DFT results

OH-terminated amorphous Al2O3 (7.2 OH nm⁻²), full inhibitor layer of iodoethane (bound by EtI + H* → C2H5* + HI), supercell area 1.11 nm², surface density 4.5 molecules per nm²
functional: r2SCAN+rVV10
remark: one patch of a glass that a learned potential made; the full layer is unfavourable at 200 °C and 100 Pa; the slab has a lower form
largest opening diameter after removal of the most weakly bound molecule: 3.3 angstrom
A_vdW/A_surface, with A_vdW the area covered by the molecules' van der Waals spheres: 0.74
diameter of the largest gap in the layer: 2.6 angstrom
average layer height above the surface, taken at the molecules' uppermost atoms: 2.5 angstrom